| compound | space group | theory | result |
|---|---|---|---|
| tetragonal CuRuBa2N | P4/mmm | r2SCAN+rVV10 | principal component of the electric field gradient at the barium site -22.9 ×10²¹ V/m²; η of the EFG at Ba 0.02; Ba quadrupolar coupling constant CQ (absolute value) 131 MHz; max. NQR freq. (Ba) 65.4 MHz; principal component of the electric field gradient at the ruthenium site -23.8 ×10²¹ V/m²; η of the EFG at Ru 0.00 |
| tetragonal Ir2HfCa | P4/mmm | r2SCAN meta-GGA | principal component of the electric field gradient at the calcium site -2.39 ×10²¹ V/m²; η of the EFG at Ca 0.00; Ca quadrupolar coupling constant CQ (absolute value) 2.36 MHz; max. NQR freq. (Ca) 0.505 MHz; principal component of the electric field gradient at the hafnium site -2.70 ×10²¹ V/m²; η of the EFG at Hf 0.00 |
| trigonal AmLi2Br6 | P-31m | r2SCAN+rVV10 | principal component of the electric field gradient at the lithium site 0.00 ×10²¹ V/m²; principal component of the electric field gradient at the bromine site 15.4 ×10²¹ V/m²; η of the EFG at Br 0.16; Br quadrupolar coupling constant CQ (absolute value) 115 MHz; max. NQR freq. (Br) 57.6 MHz |
| monoclinic CoLa3Ca | C2/m | r2SCAN meta-GGA | principal component of the electric field gradient at the calcium site 0.83 ×10²¹ V/m²; η of the EFG at Ca 0.07; Ca quadrupolar coupling constant CQ (absolute value) 0.814 MHz; max. NQR freq. (Ca) 0.174 MHz; principal component of the electric field gradient at the cobalt site -10.4 ×10²¹ V/m²; η of the EFG at Co 0.67 |
| monoclinic GaZn4Ag | C2/m | r2SCAN meta-GGA | principal component of the electric field gradient at the silver site 7.10 ×10²¹ V/m²; η of the EFG at Ag 0.09; principal component of the electric field gradient at the gallium site 8.70 ×10²¹ V/m²; η of the EFG at Ga 0.11; Ga quadrupolar coupling constant CQ (absolute value) 36.0 MHz; max. NQR freq. (Ga) 18.0 MHz |
| hexagonal GaFeGd3S7 | P63 | r2SCAN meta-GGA | principal component of the electric field gradient at the gadolinium site -11.9 ×10²¹ V/m²; η of the EFG at Gd 0.40; Gd quadrupolar coupling constant CQ (absolute value) 366 MHz; max. NQR freq. (Gd) 188 MHz; principal component of the electric field gradient at the iron site 15.1 ×10²¹ V/m²; η of the EFG at Fe 0.25 |
| orthorhombic GaY6S4 | Cmcm | r2SCAN meta-GGA | principal component of the electric field gradient at the gallium site -2.44 ×10²¹ V/m²; η of the EFG at Ga 0.44; Ga quadrupolar coupling constant CQ (absolute value) 10.1 MHz; max. NQR freq. (Ga) 5.21 MHz |
| cubic uranium trisilicide | Pm-3m | r2SCAN meta-GGA | principal component of the electric field gradient at the silicon site 6.04 ×10²¹ V/m²; η of the EFG at Si 0.02 |
| K5MnCl8 | Cmmm | r2SCAN+U+rVV10 | principal component of the electric field gradient at the manganese site -3.84 ×10²¹ V/m²; η of the EFG at Mn 0.02; Mn quadrupolar coupling constant CQ (absolute value) 30.6 MHz; max. NQR freq. (Mn) 9.19 MHz |
| rhombohedral InZn2Ba | R3m | r2SCAN meta-GGA | principal component of the electric field gradient at the barium site -6.08 ×10²¹ V/m²; η of the EFG at Ba 0.00; Ba quadrupolar coupling constant CQ (absolute value) 34.7 MHz; max. NQR freq. (Ba) 17.3 MHz; principal component of the electric field gradient at the indium site -1.55 ×10²¹ V/m²; η of the EFG at In 0.00 |
| tetragonal GaTlK2O4 | I-4 | r2SCAN meta-GGA | principal component of the electric field gradient at the oxygen site 8.98 ×10²¹ V/m²; η of the EFG at O 0.55; O quadrupolar coupling constant CQ (absolute value) 5.56 MHz; max. NQR freq. (O) 1.58 MHz |
| orthorhombic AgVO5Se | Pbcm | r2SCAN meta-GGA | principal component of the electric field gradient at the selenium site -33.8 ×10²¹ V/m²; η of the EFG at Se 0.17 |